Simulation summary

crystal  space group  system  method  remark  ΔE$_{f}$ [eV/atom]
SnPtS2Se2  Pm  -  DFT-LDA  doubtful: it relaxed to a cell whose proportions differ from the given one's by over 8%  -0.47
InScAl$_{2}$O$_{6}$  P2$_{1}$/c, No. 14  -  GGA-PBE  -  -2.57
BVCGe  R3m, No. 160  free-standing 2D crystal, layer count 1  PBE+D3(BJ)  -  0.20
Nb2SnPtS8  -  sheet  PET-OMAD-S (machine-learned potential)  -  -0.64
MgCd$_{2}$S$_{3}$  Imm2, No. 44  -  GGA-PBEsol  -  -0.88
SnGeSi$_{2}$O$_{8}$  Pm, No. 6  -  MACE-MPA-0+D3(BJ) (machine-learned potential)  -  -2.31
TiPd$_{2}$Te$_{4}$Se$_{2}$  P3m1, No. 156  -  GGA-PBE  doubtful: it includes the strain energy of another functional's geometry  -0.38
TiIrSi$_{2}$  Pmn2$_{1}$, No. 31  -  PW91  doubtful: it includes the strain energy of another functional's geometry  -0.57
Sb$_{4}$Se$_{3}$Te$_{3}$  C2/m, No. 12  -  rev-vdW-DF2  -  -0.19
BaS$_{2}$  Cmmm, No. 65  -  LAK  doubtful: it includes the strain energy of another functional's geometry  -1.64
K3AuSi3Ge  Pmn21  -  GGA-PBEsol  -  -0.18
Sc8Cu3AgAl4  Pm-3m  -  DFT-LDA  -  -0.35